{"formula": "clean TiN(100) versus amorphous Al2O3 with a surface OH density of 7.2 per nm²", "case": "initial uptake of bis(cyclopentadienyl)dihydridomolybdenum with no inhibitor, precursor partial pressure 10 Pa", "xc": "transition-state theory on rev-vdW-DF2//r2SCAN+rVV10 (no better than guessing on published processes)", "remark": "this method missed its lab check on sticking probabilities; first steps on ideal surfaces, not a film's selectivity; one patch of a glass that a learned potential made; the slab has a lower form; this approach missed its lab check on selectivity; uptake on TiN(100) may be too high", "log10 of the uptake rate on TiN(100) over that on Al2O3 at 150 °C": 12.2, "log10 of the uptake rate on TiN(100) over that on Al2O3 at 250 °C": 10.7}